First-principles data

Q: What does PET-OMAD-S (machine-learned potential) give for monoclinic NiP2 (space group C2/c)?
A: The bulk modulus is 122 GPa.